Compound  Symmetry  Theory  Result
Zr5Sb4  P63/mcm  r2SCAN+rVV10  transport spin polarisation Pt (negative for minority spin) 0.0 %; vF (rms) 3.20 10⁵ m/s; lowest plasma frequency ωp along any direction 2.50 eV; product of bulk resistivity and electron mean free path 19.5 10⁻¹⁶ Ω m²; ρλ figure of merit along the optimum axis 13.0 10⁻¹⁶ Ω m²; ρ0λ along the worst transport axis 26.0 10⁻¹⁶ Ω m²
Cs2Mo3P3  P-6m2  r2SCAN+rVV10  transport spin polarisation Pt (negative for minority spin) 0.0 %; vF (rms) 1.98 10⁵ m/s; lowest plasma frequency ωp along any direction 0.57 eV; product of bulk resistivity and electron mean free path 54.0 10⁻¹⁶ Ω m²; ρλ figure of merit along the optimum axis 22.8 10⁻¹⁶ Ω m²; ρ0λ along the worst transport axis 170.5 10⁻¹⁶ Ω m²
tantalum ruthenium boride TaRu₂B₂  P3₁  r²SCAN  transport spin polarisation Pt (negative for minority spin) 0.0 %; lowest plasma frequency ωp along any direction 1.76 eV; largest principal value of the plasma frequency tensor 1.91 eV; product of bulk resistivity and electron mean free path 22.0 10⁻¹⁶ Ω m²; ρλ figure of merit along the optimum axis 21.9 10⁻¹⁶ Ω m²; ρ0λ along the worst transport axis 22.1 10⁻¹⁶ Ω m²
zirconium silicide Zr₅Si₃  I4/mcm  r²SCAN  transport spin polarisation Pt (negative for minority spin) 0.0 %; lowest plasma frequency ωp along any direction 1.94 eV; largest principal value of the plasma frequency tensor 3.57 eV; product of bulk resistivity and electron mean free path 24.3 10⁻¹⁶ Ω m²; ρλ figure of merit along the optimum axis 14.2 10⁻¹⁶ Ω m²; ρ0λ along the worst transport axis 37.5 10⁻¹⁶ Ω m²
La5Ru2Bi  I4/mcm  GGA-PBEsol  transport spin polarisation Pt (negative for minority spin) 0.0 %
Nb₃AsTe₃  P6₃/m  r2SCAN+rVV10  transport spin polarisation Pt (negative for minority spin) 0.0 %; vF (rms) 2.84 10⁵ m/s; lowest plasma frequency ωp along any direction 1.32 eV; product of bulk resistivity and electron mean free path 52.3 10⁻¹⁶ Ω m²; ρλ figure of merit along the optimum axis 30.1 10⁻¹⁶ Ω m²; ρ0λ along the worst transport axis 82.8 10⁻¹⁶ Ω m²
Nb₄C₂PCl₂  R3m  r2SCAN+rVV10  transport spin polarisation Pt (negative for minority spin) 0.0 %; vF (rms) 5.82 10⁵ m/s; lowest plasma frequency ωp along any direction 0.72 eV; product of bulk resistivity and electron mean free path 18.6 10⁻¹⁶ Ω m²; ρλ figure of merit along the optimum axis 12.6 10⁻¹⁶ Ω m²; ρ0λ along the worst transport axis 351.0 10⁻¹⁶ Ω m²
potassium molybdenum sulfide K₂Mo₃S₃  P6̄m2  r2SCAN+rVV10  transport spin polarisation Pt (negative for minority spin) 0.0 %; vF (rms) 3.26 10⁵ m/s; lowest plasma frequency ωp along any direction 0.79 eV; product of bulk resistivity and electron mean free path 36.7 10⁻¹⁶ Ω m²; ρλ figure of merit along the optimum axis 14.7 10⁻¹⁶ Ω m²; ρ0λ along the worst transport axis 144.1 10⁻¹⁶ Ω m²
neodymium platinum boride NdPt₄B  P6/mmm  r2SCAN+rVV10  transport spin polarisation Pt (negative for minority spin) 0.0 %; vF (rms) 5.94 10⁵ m/s; lowest plasma frequency ωp along any direction 2.74 eV; product of bulk resistivity and electron mean free path 20.1 10⁻¹⁶ Ω m²; ρλ figure of merit along the optimum axis 10.9 10⁻¹⁶ Ω m²; ρ0λ along the worst transport axis 34.6 10⁻¹⁶ Ω m²
barium iridium boride Ba₃Ir₂B₂  I4/mcm  r²SCAN  transport spin polarisation Pt (negative for minority spin) 0.0 %; lowest plasma frequency ωp along any direction 1.53 eV; largest principal value of the plasma frequency tensor 2.61 eV; product of bulk resistivity and electron mean free path 30.3 10⁻¹⁶ Ω m²; ρλ figure of merit along the optimum axis 24.4 10⁻¹⁶ Ω m²; ρ0λ along the worst transport axis 58.5 10⁻¹⁶ Ω m²
Zr2Rh  Fddd  r²SCAN  transport spin polarisation Pt (negative for minority spin) 0.0 %; lowest plasma frequency ωp along any direction 2.35 eV; largest principal value of the plasma frequency tensor 2.80 eV; product of bulk resistivity and electron mean free path 18.2 10⁻¹⁶ Ω m²; ρλ figure of merit along the optimum axis 15.6 10⁻¹⁶ Ω m²; ρ0λ along the worst transport axis 22.1 10⁻¹⁶ Ω m²
intermetallic LiIrBe₂  Fm3̄m  r²SCAN  transport spin polarisation Pt (negative for minority spin) 0.0 %; lowest plasma frequency ωp along any direction 8.09 eV; largest principal value of the plasma frequency tensor 8.09 eV; product of bulk resistivity and electron mean free path 8.2 10⁻¹⁶ Ω m²; ρλ figure of merit along the optimum axis 8.2 10⁻¹⁶ Ω m²; ρ0λ along the worst transport axis 8.2 10⁻¹⁶ Ω m²
Mo₂PoSe₄  P3̄m1  r2SCAN+rVV10  transport spin polarisation Pt (negative for minority spin) 0.0 %; vF (rms) 11.66 10⁵ m/s; lowest plasma frequency ωp along any direction 0.00 eV; product of bulk resistivity and electron mean free path 36.3 10⁻¹⁶ Ω m²; ρλ figure of merit along the optimum axis 24.2 10⁻¹⁶ Ω m²; largest principal value of the plasma frequency tensor 5.15 eV
Ba₃Ni₄P₄H₂  P4/mmm  r²SCAN  transport spin polarisation Pt (negative for minority spin) 0.0 %; lowest plasma frequency ωp along any direction 0.13 eV; largest principal value of the plasma frequency tensor 4.88 eV; product of bulk resistivity and electron mean free path 15.4 10⁻¹⁶ Ω m²; ρλ figure of merit along the optimum axis 10.3 10⁻¹⁶ Ω m²; vF (rms) 4.66 10⁵ m/s
zirconium carbosulfide MAX phase  -  r²SCAN  transport spin polarisation Pt (negative for minority spin) 0.0 %
Y5Pt4  Pnma  r²SCAN  transport spin polarisation Pt (negative for minority spin) 0.0 %; lowest plasma frequency ωp along any direction 1.84 eV; largest principal value of the plasma frequency tensor 2.02 eV; product of bulk resistivity and electron mean free path 30.1 10⁻¹⁶ Ω m²; ρλ figure of merit along the optimum axis 28.4 10⁻¹⁶ Ω m²; ρ0λ along the worst transport axis 32.1 10⁻¹⁶ Ω m²
parkerite-type Pd₃Bi₂Se₂  -  r2SCAN+rVV10  transport spin polarisation Pt (negative for minority spin) 0.0 %; vF (rms) 6.10 10⁵ m/s; lowest plasma frequency ωp along any direction 3.07 eV; product of bulk resistivity and electron mean free path 25.8 10⁻¹⁶ Ω m²; ρλ figure of merit along the optimum axis 21.1 10⁻¹⁶ Ω m²; ρ0λ along the worst transport axis 32.2 10⁻¹⁶ Ω m²
La₆B₂N₇  C2/m  r2SCAN+rVV10  transport spin polarisation Pt (negative for minority spin) 0.0 %; vF (rms) 3.99 10⁵ m/s; lowest plasma frequency ωp along any direction 0.59 eV; product of bulk resistivity and electron mean free path 92.0 10⁻¹⁶ Ω m²; ρλ figure of merit along the optimum axis 40.3 10⁻¹⁶ Ω m²; ρ0λ along the worst transport axis 466.5 10⁻¹⁶ Ω m²
strontium magnesium silicide Sr₂MgSi  P4/nmm  r²SCAN  transport spin polarisation Pt (negative for minority spin) 0.0 %; lowest plasma frequency ωp along any direction 0.17 eV; largest principal value of the plasma frequency tensor 2.23 eV; product of bulk resistivity and electron mean free path 51.9 10⁻¹⁶ Ω m²; ρλ figure of merit along the optimum axis 34.9 10⁻¹⁶ Ω m²; vF (rms) 3.09 10⁵ m/s
scandium tin boride Sc₃SnB  Pm3̄m  r²SCAN  transport spin polarisation Pt (negative for minority spin) 0.0 %; lowest plasma frequency ωp along any direction 1.48 eV; largest principal value of the plasma frequency tensor 1.48 eV; product of bulk resistivity and electron mean free path 62.7 10⁻¹⁶ Ω m²; ρλ figure of merit along the optimum axis 62.7 10⁻¹⁶ Ω m²; ρ0λ along the worst transport axis 62.7 10⁻¹⁶ Ω m²
Y2Ir  Pnma  r²SCAN  transport spin polarisation Pt (negative for minority spin) 0.0 %; lowest plasma frequency ωp along any direction 1.89 eV; largest principal value of the plasma frequency tensor 3.47 eV; product of bulk resistivity and electron mean free path 19.3 10⁻¹⁶ Ω m²; ρλ figure of merit along the optimum axis 11.8 10⁻¹⁶ Ω m²; ρ0λ along the worst transport axis 36.2 10⁻¹⁶ Ω m²
intermetallic RuGa₂  I4/mmm  r2SCAN+rVV10  transport spin polarisation Pt (negative for minority spin) 0.0 %
intermetallic PaUCo₂  P222₁  r²SCAN  transport spin polarisation Pt (negative for minority spin) 0.0 %; lowest plasma frequency ωp along any direction 2.27 eV; largest principal value of the plasma frequency tensor 2.63 eV; product of bulk resistivity and electron mean free path 17.3 10⁻¹⁶ Ω m²; ρλ figure of merit along the optimum axis 15.1 10⁻¹⁶ Ω m²; ρ0λ along the worst transport axis 20.1 10⁻¹⁶ Ω m²
strontium nickel germanide SrNi₂Ge  P6₃/mmc  r2SCAN+rVV10  transport spin polarisation Pt (negative for minority spin) 0.0 %; vF (rms) 6.05 10⁵ m/s; lowest plasma frequency ωp along any direction 1.43 eV; product of bulk resistivity and electron mean free path 11.6 10⁻¹⁶ Ω m²; ρλ figure of merit along the optimum axis 8.0 10⁻¹⁶ Ω m²; ρ0λ along the worst transport axis 107.5 10⁻¹⁶ Ω m²